DFT results

1. ZrSc2Pt3Hg3 (space group Amm2, orthorhombic): DFT-PBEsol volume per atom 18.7 Å³/atom
2. Ba2LiIn7 (space group P-4m2, tetragonal): DFT-r2SCAN volume per atom 29.5 Å³/atom
3. YZr8 (space group P6/mmm): MACE-MPA-0 (machine-learned potential) Hill shear modulus 39.83 GPa, E_VRH 103.6 GPa, elastic stiffness c11 150.7 GPa, elastic stiffness c12 64.54 GPa, elastic stiffness c13 49.59 GPa, elastic stiffness c33 151.8 GPa
4. NaAg2ScCl6 (space group R3, rhombohedral): DFT (LDA) m_h* (harmonic average over directions) 2.243 m0